Calculated properties

We ran DFT (r2SCAN) on K2CuAs (Cmcm) and found that its complexity factor with 10²¹ holes per cm³ at 600 K is 0.8.